Simulation summary

compound & case & theory & remark & result \\
\hline
bare molybdenum(110) & reaction MoO2Cl2 → MoOCl2* + O* at a full inhibitor layer of CF3C2H4SH (bound by CF3C2H4SH → C3H4SF3* + ½ H2; 5.9 per nm²), 1.54 nm² surface unit cell, gas-phase pressure of 10 Pa & transition-state theory on optB88-vdW//r²SCAN+rVV10 & not checked against measurements; from a constrained structure, not a true saddle; its electronic state is in doubt; the final products' energy is unknown; the top may be a constrained point on the way into the layer; with estimated vibrations & log10 of the net rate per site in s⁻¹, ignoring competing reactions (250 °C) -37.8; log10 of the net rate per site in s⁻¹, ignoring competing reactions (400 °C) -29.6; log10 of the net rate per site in s⁻¹, ignoring competing reactions (550 °C) -24.3 \\
SiO₂ (amorphous, dried, strained exposed Si, 1.4 free OH/nm²) & reaction [C6H5N]H* + Ru(EtCp)2 → [C6H5N]Ru(EtCp)* + EtCpH (Ru(EtCp)2 = bis(ethylcyclopentadienyl)ruthenium) at a full inhibitor layer of aniline (bound by aniline → C6H6N* + H*; 1.4 per nm²), surface cell area 1.45 nm² & r²SCAN+rVV10 & one patch of a glass that a learned potential made; the slab has a lower form & reacting H-C distance at the transition state 1.36 Å; reacting Ru-N distance at the transition state 2.31 Å; reacting N-H distance at the transition state 1.33 Å; reacting Ru-C distance at the transition state (shortest of 5) 2.18 Å; reacting Ru-C distance at the transition state (longest of 5) 3.01 Å \\
bare TiN(100) slab & reaction [C4H9S]* + Mo(CO)6 → [C4H9S]Mo(CO)5* + CO at a full inhibitor layer of butanethiol (bound by BuSH → C4H9S* + ½ H2; 5.6 per nm²), surface cell area 1.78 nm² & r²SCAN+rVV10 & not checked against measurements; from a constrained structure, not a true saddle; the reference layer relaxed to a lower form & transition-state energy (relative to the separated reactants) 4.73 eV \\
bare tungsten(110) & reaction HfCl4 → HfCl3* + Cl* at a full inhibitor layer of imidazole (bound by imidazole → C3H3N2* + ½ H2; 6.1 per nm²), less one molecule per cell,, surface cell area 1.48 nm² & r²SCAN+rVV10 & an unconfirmed saddle; the inhibitors move aside, over an unknown barrier & Bader charge of the reacting W atom at the transition state 0.13 e; Bader charge of the reacting Hf atom at the transition state 2.30 e; Bader charge of the reacting Cl atom at the transition state -0.68 e \\